Simulation summary

the decomposition of *HCOOH to *HCO and *OH on CH<sub>2</sub>CHCH<sub>2</sub>-modified Mo(110) (CH<sub>2</sub>CHCH<sub>2</sub> coverage 2.7 nm⁻²) (1.12 nm² surface supercell) was studied in optB88-vdW//rev-vdW-DF2 (remark: the same calculation in rev-vdW-DF2 missed its lab check on clean surfaces' barriers), where its E<sub>a</sub>,rev (from separately adsorbed products) equals 1.76 eV, its apparent activation energy relative to the gas-phase reactant equals -1.28 eV and its TS energy shift, covered minus clean surface, gas-referenced equals 0.22 eV.